{"formula": "(001)-oriented Ga₂Al₂SeS₅ surface", "sg": "#10", "xc": "r²SCAN+rVV10", "E_vac − E_VBM (semilocal DFT) [eV]": 7.49, "electron affinity at the semilocal level [eV]": 5.62}
{"formula": "(100)-oriented Tl₃AsS₄ surface", "sg": "#217", "xc": "r²SCAN+rVV10", "E_vac − E_VBM (semilocal DFT) [eV]": 5.72, "electron affinity at the semilocal level [eV]": 4.23}
{"formula": "(001)-oriented TlPb₂O₂Br surface", "sg": "#129", "xc": "r²SCAN+rVV10", "E_vac − E_VBM (semilocal DFT) [eV]": 3.49, "electron affinity at the semilocal level [eV]": 2.43}
{"formula": "(101̄0)-oriented wurtzite AlAs surface", "sg": "#186", "xc": "r²SCAN+rVV10", "E_vac − E_VBM (semilocal DFT) [eV]": 5.58, "electron affinity at the semilocal level [eV]": 3.51, "measured": "AlAs (F-43m): ionisation energy = 6 eV, electron affinity = 3.5 eV (300 K)"}
{"formula": "(011̄2)-oriented LiAgF₆ surface", "sg": "#148", "xc": "r²SCAN+rVV10", "E_vac − E_VBM (semilocal DFT) [eV]": 10.42, "electron affinity at the semilocal level [eV]": 8.64}
{"formula": "HgZn2F6", "sg": "P-31m", "case": "(10-11) surface, against: GaN", "xc": "r²SCAN+rVV10", "E_vac − E_VBM (semilocal DFT) [eV]": 8.39, "electron affinity at the semilocal level [eV]": 5.90}
{"formula": "(001)-oriented HgBrCl surface", "sg": "#59", "xc": "r²SCAN+rVV10", "E_vac − E_VBM (semilocal DFT) [eV]": 7.15, "electron affinity at the semilocal level [eV]": 5.41}
{"formula": "Tl2Pb3Cl12", "sg": "P-3", "case": "(0001) surface", "xc": "r²SCAN+rVV10", "E_vac − E_VBM (semilocal DFT) [eV]": 7.76, "electron affinity at the semilocal level [eV]": 5.56}
{"formula": "(0001)-oriented Zn₃WCl₁₂ surface", "sg": "#162", "xc": "r²SCAN+rVV10", "E_vac − E_VBM (semilocal DFT) [eV]": 7.93, "electron affinity at the semilocal level [eV]": 6.01}
{"formula": "BaAlO(BO₃)", "sg": "#15", "case": "(100) facet", "xc": "r2SCAN", "E_vac − E_VBM (semilocal DFT) [eV]": 6.08, "electron affinity at the semilocal level [eV]": 0.75}
{"formula": "(710)-oriented Sn₂TeO₇ surface", "sg": "#20", "xc": "r2SCAN", "E_vac − E_VBM (semilocal DFT) [eV]": 8.78, "electron affinity at the semilocal level [eV]": 7.50}
{"formula": "(0001)-oriented CaBi₂O₆ surface", "sg": "#162", "xc": "r²SCAN+rVV10", "E_vac − E_VBM (semilocal DFT) [eV]": 6.41, "electron affinity at the semilocal level [eV]": 4.81}
{"formula": "(100)-oriented GaSbO₄ surface", "sg": "#109", "xc": "r²SCAN+rVV10", "E_vac − E_VBM (semilocal DFT) [eV]": 8.21, "electron affinity at the semilocal level [eV]": 6.44}
{"formula": "(112̄0)-oriented 4H-SiC surface", "sg": "#186", "xc": "r2SCAN", "E_vac − E_VBM (semilocal DFT) [eV]": 6.07, "electron affinity at the semilocal level [eV]": 3.48, "measured": "SiC (4H, P63mc): electron affinity = 3.7 eV (approximate); SiC (cubic, F-43m): ionisation energy = 7 eV (photoemission threshold)"}
{"formula": "seligmannite (PbCuAsS₃)", "case": "(110) facet", "xc": "r²SCAN+rVV10", "E_vac − E_VBM (semilocal DFT) [eV]": 5.11, "electron affinity at the semilocal level [eV]": 4.09}
{"formula": "(0001)-oriented PbMgGe₂Cl₁₄ surface", "sg": "#163", "xc": "r²SCAN+rVV10", "E_vac − E_VBM (semilocal DFT) [eV]": 8.35, "electron affinity at the semilocal level [eV]": 6.28}